First-principles data

r2SCAN+rVV10 predicts that the reaction Ge2H6 → GeH3* + GeH3* (opening one of the surface's Si-O bonds) on dehydrated surface of amorphous SiO2 bearing strained, exposed Si centers and 1.4 free OH groups per square nanometer (1.45 nm² periodic slab model) (remark: not checked against measurements; one patch of a glass that a learned potential made; the slab has a lower form) has a reaction energy before product desorption, relative to the separated reactants of -0.58 eV.
rev-vdW-DF2 predicts that the band of the bend of SiH bonded to two Cl and Ge (the higher in wavenumber of 2 such; one mode per cell) at the reacting site after the step SiH2Cl2(g) → SiHCl2* + H* (at two bonded surface atoms (bare Ge and bare Ge)) on H-terminated Ge(110) (apart from the reaction site) (slab model with a cell area of 1.4 nm²) (remark: not checked against measurements; the product may have lower forms) has a per-cell infrared absorption intensity for light polarized normal to the surface of 0.0 km/mol.